{"formula": "HfSn3O8", "sg": "Immm, No. 71", "xc": "r2SCAN meta-GGA", "enthalpy of formation [eV per atom]": -2.33}
{"formula": "Mn4PbCr3O12", "sg": "Im-3, No. 204", "xc": "PBE+U", "enthalpy of formation [eV per atom]": -1.90}
{"formula": "Si4C3Ge", "sg": "P3m1, No. 156", "xc": "PET-OMAD-S (machine-learned potential)", "remark": "doubtful: it includes the strain energy of another functional's geometry", "enthalpy of formation [eV per atom]": 0.04}
{"formula": "CoPtTe2", "sg": "P-3m1, No. 164", "xc": "r2SCAN meta-GGA", "remark": "doubtful: it includes the strain energy of another functional's geometry", "enthalpy of formation [eV per atom]": -0.04}